Computed values

1. amorphous Si3N4 surface with 4.3 NH2 nm⁻² and 4.3 NH nm⁻², reaction N-H* + MoCl5 → N-MoCl4* + HCl at a full inhibitor layer of benzotriazole (bound by benzotriazole + NH2* → C6H4N3* + NH3; 3.4 per nm²), 1.16 nm² cell: r²SCAN+rVV10 (remark: an unconfirmed saddle; one patch of a glass that a learned potential made; the slab has a lower form) Bader charge of the reacting N atom at the transition state -1.93 e, Bader charge of the reacting H atom at the transition state 0.41 e, Bader charge of the reacting Mo atom at the transition state 2.09 e, Bader charge of the reacting Cl atom at the transition state -0.49 e